| Compound | Space group | Case | Method | Remark | Energy of formation [eV] |
|---|---|---|---|---|---|
| GST124 | R3̄m, No. 166 | Ge_Sb (q = 0), 28-atom simulation cell, with respect to the elemental phases | SevenNet-l3i5 (machine-learned potential) | - | 0.1 |
| Ga₆N₅Sb | Pm, No. 6 | V_N (q = 0) (site 5 of 5), 24-atom simulation cell, with respect to the elemental phases | MACE-MPA-0 (machine-learned potential) | - | 1.9 |
| In₃GaP₂As₂ | Fmm2, No. 42 | Gaᵢ (q = 0), 32-atom simulation cell, with respect to the elemental phases | BEEF-vdW | doubtful: it includes the strain energy of another functional's geometry | 2.7 |
| InGa₃Al₂N₆ | P3m1, No. 156 | Arᵢ (q = 0), 36-atom simulation cell, with respect to the elemental phases | LDA | doubtful: it includes the strain energy of another functional's geometry | 6.3 |
| La₃AuAl₃Si₂ | P31m, No. 157 | Al_Si (q = 0), 27-atom simulation cell, with respect to the elemental phases | vdW-DF-C09 | doubtful: it includes the strain energy of another functional's geometry | 0.7 |
| CsRbNa2S2 | P4mm | neutral S vacancy (site 1 of 2), 48-atom cell, from the pure elements | PET-OMat-S (machine-learned potential) | - | 3.9 |
| Sc₅GaTe₄ | I4/m, No. 87 | V_Sc (q = 0) (next to 1 Ga and 5 Te), 30-atom simulation cell, with respect to the elemental phases | PET-OMAD-S (machine-learned potential) | - | 1.8 |
| Ga₅Al₂As₂Sb₅ | P1, No. 1 | V_Ga (q = 0) (site 2 of 5), 28-atom simulation cell, with respect to the elemental phases | vdW-DF-C09 | doubtful: it includes the strain energy of another functional's geometry | 2.3 |